Task: estimate the PBEsol result for V3Cu in Cmmm (remark: without LO-TO splitting).
Answer: highest phonon wavenumber at q = 0 (without LO–TO splitting) 284 1/cm

Q: What does r²SCAN give for ordered In0.2Al0.8Sb in I-4?
A: The harmonic average of the effective mass of holes over crystal directions is 0.177 mₑ, the Hill shear modulus is 30.22 GPa, the E_Hill is 76.25 GPa, the elastic tensor component C11 is 87.67 GPa and the elastic tensor component C12 is 32.98 GPa.

Task: estimate the RPA@r²SCAN result for MgSc2GeN4 in I-42m.
Answer: ΔHf -1.13 eV per atom

Q: What does revM11 give for BeAl2SiN4 in I-42m?
A: The computed band gap Eg is 10.22 eV.